We ran r²SCAN+rVV10 on BaCu2SnSe4 (copper barium tin selenide) (space group Ama2, No. 40) and found that its first moment of the normalized barium partial phonon density of states is 83 cm^-1, its first moment of the normalized copper partial phonon density of states is 112 cm^-1, its first moment of the normalized tin partial phonon density of states is 141 cm^-1 and its first moment of the normalized selenium partial phonon density of states is 141 cm^-1.
When ScCuF5 (space group C2/c, No. 15) is calculated with r2SCAN meta-GGA, the first moment of the normalized copper partial phonon density of states is 217 cm^-1, the first moment of the normalized scandium partial phonon density of states is 301 cm^-1 and the first moment of the normalized fluorine partial phonon density of states is 293 cm^-1.
When Zn3CdSe4 (space group P-43m, No. 215) is calculated with r2SCAN meta-GGA, the first moment of the normalized cadmium partial phonon density of states is 106 cm^-1, the first moment of the normalized zinc partial phonon density of states is 141 cm^-1 and the first moment of the normalized selenium partial phonon density of states is 157 cm^-1.
We ran r2SCAN meta-GGA on Ba3ZnRu2O9 (space group P-3m1) and found that its first moment of the normalized barium partial phonon density of states is 114 cm^-1, its first moment of the normalized zinc partial phonon density of states is 156 cm^-1, its first moment of the normalized ruthenium partial phonon density of states is 258 cm^-1 and its first moment of the normalized oxygen partial phonon density of states is 384 cm^-1.
We ran r2SCAN meta-GGA on ZnCaAsF (space group P4/nmm, No. 129) and found that its first moment of the normalized calcium partial phonon density of states is 177 cm^-1, its first moment of the normalized zinc partial phonon density of states is 137 cm^-1, its first moment of the normalized arsenic partial phonon density of states is 155 cm^-1 and its first moment of the normalized fluorine partial phonon density of states is 258 cm^-1.
When C18H20MnN4O8 (space group P-1, No. 2) is calculated with r²SCAN+rVV10, the first moment of the normalized nitrogen partial phonon density of states is 698 cm^-1, the first moment of the normalized hydrogen partial phonon density of states is 1690 cm^-1, the first moment of the normalized manganese partial phonon density of states is 183 cm^-1, the first moment of the normalized carbon partial phonon density of states is 870 cm^-1 and the first moment of the normalized oxygen partial phonon density of states is 440 cm^-1.
We ran r2SCAN meta-GGA on α-thorium dicarbide (space group C2/c, No. 15) and found that its first moment of the normalized thorium partial phonon density of states is 100 cm^-1 and its first moment of the normalized carbon partial phonon density of states is 568 cm^-1.
When SnCrPdO6 (space group P42nm, No. 102) is calculated with r2SCAN meta-GGA, the first moment of the normalized palladium partial phonon density of states is 267 cm^-1, the first moment of the normalized chromium partial phonon density of states is 313 cm^-1, the first moment of the normalized tin partial phonon density of states is 205 cm^-1 and the first moment of the normalized oxygen partial phonon density of states is 471 cm^-1.
When α′-InAg3 is calculated with r2SCAN meta-GGA, the first moment of the normalized silver partial phonon density of states is 93 cm^-1 and the first moment of the normalized indium partial phonon density of states is 100 cm^-1.
When BaNb7O9 (space group P4/mmm) is calculated with r2SCAN meta-GGA, the first moment of the normalized barium partial phonon density of states is 97 cm^-1, the first moment of the normalized niobium partial phonon density of states is 211 cm^-1 and the first moment of the normalized oxygen partial phonon density of states is 433 cm^-1.
We ran r2SCAN meta-GGA on VSbO4 (vanadium antimonate) (space group I41md, No. 109) and found that its phonon band center is 404 cm^-1, its θD (from mean phonon frequency) is 775 K, its largest phonon DOS gap is 30 cm^-1, its phonon zero-point energy EZP is 75.1 meV atom⁻¹ and its gravimetric heat capacity at constant volume (298 K) is 0.457 kJ/(kg K).
When RuCa2SbO6 (space group P21/c, No. 14) is calculated with r2SCAN meta-GGA, the first moment of the normalized calcium partial phonon density of states is 221 cm^-1, the first moment of the normalized ruthenium partial phonon density of states is 235 cm^-1, the first moment of the normalized antimony partial phonon density of states is 238 cm^-1 and the first moment of the normalized oxygen partial phonon density of states is 420 cm^-1.
When AuNiCuO4 (space group Imma, No. 74) is calculated with r²SCAN+U, the phonon band center is 310 cm^-1, the θD (from mean phonon frequency) is 594 K, the largest phonon DOS gap is 0 cm^-1, the phonon zero-point energy EZP is 57.6 meV atom⁻¹ and the gravimetric heat capacity at constant volume (298 K) is 0.370 kJ/(kg K).
We ran r2SCAN meta-GGA on RhMgSr2O6 (space group I4/m, No. 87) and found that its first moment of the normalized strontium partial phonon density of states is 122 cm^-1, its first moment of the normalized magnesium partial phonon density of states is 336 cm^-1, its first moment of the normalized rhodium partial phonon density of states is 275 cm^-1 and its first moment of the normalized oxygen partial phonon density of states is 394 cm^-1.
We ran r2SCAN meta-GGA on tetragonal potassium borohydride and found that its first moment of the normalized potassium partial phonon density of states is 109 cm^-1, its first moment of the normalized boron partial phonon density of states is 545 cm^-1 and its first moment of the normalized hydrogen partial phonon density of states is 1287 cm^-1.
We ran r²SCAN+rVV10 on GeSb4S7 (space group P21/m, No. 11) and found that its first moment of the normalized germanium partial phonon density of states is 119 cm^-1, its first moment of the normalized antimony partial phonon density of states is 105 cm^-1 and its first moment of the normalized sulfur partial phonon density of states is 216 cm^-1.
When NiAg2F4 (space group Pbam, No. 55) is calculated with r²SCAN+U, the first moment of the normalized silver partial phonon density of states is 87 cm^-1, the first moment of the normalized nickel partial phonon density of states is 234 cm^-1 and the first moment of the normalized fluorine partial phonon density of states is 270 cm^-1.
We ran r²SCAN+rVV10 on As2Se3 (arsenic selenide) (space group C2/m, No. 12) and found that its first moment of the normalized arsenic partial phonon density of states is 139 cm^-1 and its first moment of the normalized selenium partial phonon density of states is 130 cm^-1.
When β-rhenium tetrachloride (space group P2/c, No. 13) is calculated with r²SCAN+rVV10, the first moment of the normalized rhenium partial phonon density of states is 143 cm^-1 and the first moment of the normalized chlorine partial phonon density of states is 208 cm^-1.
We ran r2SCAN meta-GGA on Be2Ru (space group P63/mmc, No. 194) and found that its first moment of the normalized ruthenium partial phonon density of states is 172 cm^-1 and its first moment of the normalized beryllium partial phonon density of states is 516 cm^-1.
We ran r²SCAN+U on Cr2PO4I (space group P21/c, No. 14) and found that its first moment of the normalized chromium partial phonon density of states is 212 cm^-1, its first moment of the normalized phosphorus partial phonon density of states is 643 cm^-1, its first moment of the normalized oxygen partial phonon density of states is 521 cm^-1 and its first moment of the normalized iodine partial phonon density of states is 83 cm^-1.
We ran r2SCAN meta-GGA on CrSrTeO6 (space group P312, No. 149) and found that its first moment of the normalized strontium partial phonon density of states is 124 cm^-1, its first moment of the normalized chromium partial phonon density of states is 339 cm^-1, its first moment of the normalized tellurium partial phonon density of states is 245 cm^-1 and its first moment of the normalized oxygen partial phonon density of states is 459 cm^-1.
We ran r²SCAN+rVV10 on SrSe2 (space group I4/mcm, No. 140) and found that its first moment of the normalized strontium partial phonon density of states is 115 cm^-1 and its first moment of the normalized selenium partial phonon density of states is 131 cm^-1.
We ran r2SCAN meta-GGA on Li2ZrF6 (lithium hexafluorozirconate) (space group P-31m, No. 162) and found that its first moment of the normalized lithium partial phonon density of states is 352 cm^-1, its first moment of the normalized zirconium partial phonon density of states is 231 cm^-1 and its first moment of the normalized fluorine partial phonon density of states is 291 cm^-1.
We ran r²SCAN+rVV10 on Ca3As2P (space group P-62m, No. 189) and found that its first moment of the normalized calcium partial phonon density of states is 183 cm^-1, its first moment of the normalized arsenic partial phonon density of states is 141 cm^-1 and its first moment of the normalized phosphorus partial phonon density of states is 236 cm^-1.
When cubic gadolinia is calculated with r2SCAN meta-GGA, the first moment of the normalized gadolinium partial phonon density of states is 143 cm^-1 and the first moment of the normalized oxygen partial phonon density of states is 383 cm^-1.
When MgSO3·6H2O (space group R3, No. 146) is calculated with r²SCAN+rVV10, the first moment of the normalized magnesium partial phonon density of states is 315 cm^-1, the first moment of the normalized hydrogen partial phonon density of states is 1685 cm^-1, the first moment of the normalized sulfur partial phonon density of states is 483 cm^-1 and the first moment of the normalized oxygen partial phonon density of states is 416 cm^-1.
We ran r²SCAN+rVV10 on HfBa2S4 (space group I4/mmm, No. 139) and found that its first moment of the normalized barium partial phonon density of states is 76 cm^-1, its first moment of the normalized hafnium partial phonon density of states is 121 cm^-1 and its first moment of the normalized sulfur partial phonon density of states is 207 cm^-1.
We ran r2SCAN meta-GGA on Sn2GeSi (space group I-42d, No. 122) and found that its first moment of the normalized tin partial phonon density of states is 129 cm^-1, its first moment of the normalized germanium partial phonon density of states is 177 cm^-1 and its first moment of the normalized silicon partial phonon density of states is 303 cm^-1.
When Ni2Ca3O7 (space group Cmc21, No. 36) is calculated with r²SCAN+U, the phonon band center is 326 cm^-1, the θD (from mean phonon frequency) is 626 K, the largest phonon DOS gap is 22 cm^-1, the phonon zero-point energy EZP is 60.7 meV atom⁻¹ and the gravimetric heat capacity at constant volume (298 K) is 0.685 kJ/(kg K).
When AlGeO3 (space group P-31m) is calculated with r2SCAN meta-GGA, the first moment of the normalized aluminum partial phonon density of states is 434 cm^-1, the first moment of the normalized germanium partial phonon density of states is 283 cm^-1 and the first moment of the normalized oxygen partial phonon density of states is 520 cm^-1.
When Tl2Mn(H2P2O7)2·2H2O (space group P-1, No. 2) is calculated with r²SCAN+U, the first moment of the normalized thallium partial phonon density of states is 39 cm^-1, the first moment of the normalized manganese partial phonon density of states is 187 cm^-1, the first moment of the normalized hydrogen partial phonon density of states is 1617 cm^-1, the first moment of the normalized phosphorus partial phonon density of states is 628 cm^-1 and the first moment of the normalized oxygen partial phonon density of states is 488 cm^-1.